Simulation summary

LC-ωPBE-D3(BJ)/SMD//B3LYP-D4 run on the aqueous cleavage of the Si-O bond of Si(OSiH3)3-OSiH3 (a cluster model of SiO2) by HO2⁻ (keeping its O-O bond), 3 further explicit waters, etchant at 1 mol/L, associative path (remark: this method missed its lab check) finished: Gibbs energy of the reactant complex relative to the separated reactants (25 °C) = 29.0 kJ/mol, Gibbs energy of the first transition state relative to the separated reactants (Si-O forms, 25 °C) = 46.8 kJ/mol, Gibbs energy of the intermediate relative to the separated reactants (adduct, 25 °C) = 10.1 kJ/mol, Gibbs energy of the second transition state relative to the separated reactants (Si-O breaks and H transfer, 25 °C) = 62.3 kJ/mol, Gibbs energy of the product complex relative to the separated reactants (25 °C) = 28.0 kJ/mol
PBEsol ΔSCF on r2SCAN+rVV10 geometries run on (101) surface of α-cristobalite SiO₂ with a single-silanol density of 4.9 nm⁻², O atom (in GeH3O3; bonded to 2 O) of the adsorbed product of the step O-GeH3* + O3 → O-GeH2(OOOH)* (earlier: Ge2H6 binds at O-H and loses GeH3 as GeH4; GeH3 = germyl), 0.61 nm⁻² coverage (remark: its lab check passed, but had no case like this; the product may have lower forms; less sure, as electrons probably drifted into a level that the hole pulls down) finished: core-level O 1s binding energy (from the vacuum level of the adsorbate-free surface, calibrated to one measured line) = 541.05 eV, core-level O 1s binding-energy shift (relative to the substrate's own line) = 3.11 eV
PBE0-D3(BJ)/SMD//B3LYP-D4 run on HF cleavage of the Si-O bond in Si(CF₃)(OH)₂-OSiH₃, a cluster model of a low-k film or silane monolayer, in aqueous solution, 3 additional explicit H₂O, etchant at 1 mol L⁻¹, associative reaction path (remark: this method missed its lab check) finished: Gibbs energy of the reactant complex relative to the separated reactants (25 °C) = 10.0 kJ/mol, Gibbs energy of the first transition state relative to the separated reactants (Si-F forms and 2 H transfers, 25 °C) = 32.4 kJ/mol, Gibbs energy of the first intermediate relative to the separated reactants (adduct, 25 °C) = 14.1 kJ/mol, Gibbs energy of the second intermediate relative to the separated reactants (adduct, 25 °C) = 32.1 kJ/mol, Gibbs energy of the product complex relative to the separated reactants (25 °C) = 16.1 kJ/mol
r²SCAN run on amorphous indium gallium oxide with an atomic In:Ga ratio of 1:2, O atom (neighbours Ga at 1.86 Å (which has 4 O), Ga at 1.88 Å (3 O), Ga at 2.00 Å (5 O); 3.51 Å from the defect) at an O vacancy holding one H (charge 0; as H on metal; the missing O was bonded to 2 In and 2 Ga; nearest metals Ga at 1.8 Å, In at 2.0 Å, In at 2.3 Å, Ga at 2.5 Å and Ga at 3.7 Å) (remark: not checked against measurements; a learned potential made the glass; it may ionize in a larger cell; this form is never the stable one in HSE06) finished: isotropic ¹⁷O hyperfine coupling = -47.4 MHz, principal ¹⁷O hyperfine value (smallest in size) = -36.9 MHz, principal ¹⁷O hyperfine value (middle in size) = -37.1 MHz, principal ¹⁷O hyperfine value (largest in size) = -68.3 MHz
r²SCAN run on ZrSi₂ in Cmcm, tin diffusing by the vacancy mechanism, on Si's site, paired with a Si vacancy, axes c < a < b, rich limits from the pure elements or spontaneous vacancy formation, competing phases ignored (remark: this method missed its lab check; diffusion in real samples may be far faster) finished: activation energy of diffusion with equilibrium vacancies (Zr-rich) = 1.04 eV, activation energy of diffusion with equilibrium vacancies (Si-rich) = 1.84 eV
r2SCAN + harmonic transition-state theory run on near-interfacial V_N in an amorphous Al₂O₃/Si₃N₄ bilayer, both layers amorphous, 0.3 Å into the amorphous Si3N4 from interface 1, total charge +1, reaction: among the atoms of the N vacancy + H2, a step that breaks Si-Si, Al-O, Al-O and H-H and forms Si-H, Si-H, Al-O and Al-H (remark: one path at one site in one model; a more direct path may be much lower; only H's modes are counted; no tunnelling; not checked against measurements) finished: kinetic isotope effect on the forward rate, hydrogen over deuterium (at 125 °C) = 2.3, kinetic isotope effect on the forward rate, hydrogen over deuterium (at 400 °C) = 2.1, kinetic isotope effect on the reverse rate, hydrogen over deuterium (at 125 °C) = 2.0, kinetic isotope effect on the reverse rate, hydrogen over deuterium (at 400 °C) = 1.7
rev-vdW-DF2 with HSE06 band edges run on YAl₃N₄ in Cm, niobium replacing yttrium (NbY), ordered alloy, chemical potentials referenced to the elemental phases (remark: not checked against measurements) finished: formation energy with Fermi level in mid gap = 0.01 eV, most stable charge with Fermi level in mid gap = 2 e
r2SCAN+rVV10 run on NH₂/NH-terminated β-Si₃N₄(0001) (6.0 NH₂ nm⁻², 6.0 NH nm⁻²), band of the C-H stretch of CH2 bonded to C and N (the higher in wavenumber of 2 such; one mode per cell) at the reacting site before the step N-Hf(NH2)(NEtMe)2* + NH3 → N-Hf(NH2)2(NEtMe)* + HNEtMe (earlier: Hf(NEtMe)4 binds at N-H and loses NEtMe as HNEtMe, then NH3 replaces the grafted group's NEtMe with NH2, releasing HNEtMe), simulation cell of 1.5 nm² (remark: such values missed their lab check in r2SCAN+rVV10) finished: harmonic wavenumber = 3019 cm-1, anharmonic wavenumber (Morse estimate) = 2880 cm-1, harmonic wavenumber with D in place of H = 2230 cm-1
r2SCAN with a full core hole run on amorphous indium zinc oxide with an atomic In:Zn ratio of 1:1, O atom (neighbours Zn at 1.95 Å (which has 4 O), In at 2.07 Å (5 O), In at 2.14 Å (6 O), In at 2.25 Å (5 O); 2.55 Å from the defect) at an O vacancy (charge 0; the missing O was bonded to 3 In and 1 Zn; nearest metals Zn at 1.6 Å, In at 2.0 Å, In at 2.0 Å, In at 2.9 Å and In at 3.1 Å), spectral broadening 1 eV, measured ZnO peak used as the energy calibration standard (remark: such values missed their lab check; a learned potential made the glass) finished: onset of the O K-edge absorption (where the cross-section reaches 0.25 Mb) = 531.68 eV, centroid of the O K-edge absorption (over 528 to 548 eV) = 538.74 eV, peak energy of the O K-edge absorption (1st of 5 peaks) = 535.0 eV, peak energy of the O K-edge absorption (2nd of 5 peaks) = 537.2 eV, peak energy of the O K-edge absorption (3rd of 5 peaks) = 540.2 eV, peak energy of the O K-edge absorption (4th of 5 peaks) = 542.7 eV
r²SCAN run on Ag in Fm3̄m, under (111)[1̄1̄2] shear, all other stress components relaxed (remark: past the first instability in r2SCAN) finished: shortest Ag-Ag distance (among the unstrained crystal's neighbours, at the highest stress) = 2.74 Å, longest Ag-Ag distance (among the unstrained crystal's neighbours, at the highest stress) = 3.21 Å
HSE06 on r2SCAN geometries run on amorphous Ga2O3, Ga atom (bonded to 4 O; 3.48 Å from the defect) at an O vacancy holding two H (charge +2; as one H on metal and a hydroxyl; the missing O was bonded to 3 Ga; nearest metals Ga at 1.8 Å, Ga at 1.9 Å, Ga at 2.3 Å, Ga at 3.0 Å and Ga at 3.7 Å) (remark: such values missed their lab check; a learned potential made the glass) finished: quadrupole coupling C_Q of ⁷¹Ga = -22.0 MHz
rev-vdW-DF2 run on pristine ZrN(100), ordered monolayer of the carboxylic acid C9H18O2 (R-COOH → RCOO* + ½ H2, R = octyl), molecules packed at 4.77 per nm², 1 to a cell (remark: this kind of calculation missed its lab check; such changes were mostly too negative) finished: change in work function on coating = 0.14 eV
r²SCAN run on non-crystalline In–Ga–Zn oxide with [In]:[Ga]:[Zn] = 1:1:4, O atom (bonded to 1 In, 1 Ga and 1 Zn; 3.23 Å from the defect) at an O vacancy holding one H (charge +1; as H on metal; the missing O was bonded to 2 In and 2 Zn; nearest metals In at 1.9 Å, Zn at 2.0 Å, Zn at 2.2 Å, In at 3.0 Å and Ga at 3.0 Å) (remark: not checked against measurements; a learned potential made the glass; without the cell's charged background, about 0.2 eV higher per unit of positive charge; with the core hole its sign may differ) finished: initial-state O 1s binding-energy shift (relative to its element's mean in the defect-free film) = 0.26 eV, initial-state O 1s binding-energy shift (relative to the same atom without the defect) = 0.61 eV
HSE06 ΔSCF on r2SCAN+rVV10 geometries run on surface-hydroxylated m-HfO₂(1̄11) (2.3 OH_t and 2.3 OH_br per nm²), surface Hf atom (bonded to 6 O, and to N of the adsorbate; 1.5 Å below the adsorbate-free surface's top heavy atom; one of 2 alike) beside intact adsorbed W(NtBu)2(NMe2)2, 0.57 nm⁻² coverage (remark: its lab check passed, but had no case like this; at best metastable, as a reacted form is lower; less sure for a transition metal in a compound) finished: core-level Hf 4f7/2 binding-energy shift (relative to the substrate's own line) = -0.05 eV
HSE06-D3//r2SCAN+rVV10 run on SiH₂Cl₂/NiO(100), clean surface, molecular adsorption, coverage 0.73 nm⁻² (remark: not checked against measurements; no Hubbard U) finished: adsorption energy (negative if bound) = -1.76 eV
harmonic transition-state theory on optB88-vdW//rev-vdW-DF2 run on reaction Ir(CH2CHCHCH2)(Cp)* → Ir(cyclo[CCHCHCHCH])(CH2CHCHCH2)* + H* on Ir(211) precovered with 7.7 O per nm², A = 1.82 nm² (remark: the same calculation in rev-vdW-DF2 missed its lab check on clean surfaces' barriers; may be too fast, as any rise to the separated fragments isn't counted) finished: log10 of the forward rate constant in s⁻¹ (200 °C) = 0.4, log10 of the forward rate constant in s⁻¹ (300 °C) = 2.5, log10 of the forward rate constant in s⁻¹ (400 °C) = 4.1, log10 of the reaction probability per collision from the gas (300 °C, if the layer doesn't block it) = 0.0